Calculated properties

According to PBEsol ΔSCF on r²SCAN geometries, interstitial Te in zinc-blende CdTe (F-43m) (charge +2, atom: Cd with 4 Te at 2.74 to 3.20 Å, 3.2 Å from the defect) (remark: such values missed their lab check, which had only other elements; metastable, as the same atoms form a lower defect) has a Cd 3d core-level shift relative to the perfect crystal of 0.84 eV.